DFT-HSE06 run on 4H-silicon carbide (P63mc, hexagonal), As_Si–Sc_Si center, 4H polytype, charge +1, spin 1/2, on the hexagonal site of Si and the quasi-cubic site of Si, about Cs symmetry, nucleus: Si with 4 C at 1.86 to 1.88 Å, 1.86 Å from the atom with the most spin, mean of 2 alike (remark: the isotropic part lacks core polarization) finished: weakest principal silicon-29 hyperfine coupling = 27.9 MHz, intermediate-magnitude principal value of the ²⁹Si hyperfine tensor = 28.9 MHz, ²⁹Si HF tensor principal value Aii (largest in magnitude) = 30.4 MHz
DFT-HSE06 run on diamond cubic silicon (Fd-3m, cubic), S_Si–S_Si center, charge +1, spin 1/2, about D3d symmetry, nucleus: Si with 4 Si at 2.35 to 2.37 Å, 3.8 Å from the atom with the most spin, mean of 12 alike (remark: probably depends on the cell's size; sensitive to the k-mesh; the isotropic part lacks core polarization) finished: weakest principal silicon-29 hyperfine coupling = -11.6 MHz, intermediate-magnitude principal value of the ²⁹Si hyperfine tensor = -12.3 MHz, ²⁹Si HF tensor principal value Aii (largest in magnitude) = -13.5 MHz